Calculated properties

Within r2SCAN+rVV10, BiAlS$_3$ (space group #40) is found to have a formation energy of -0.81 eV per atom.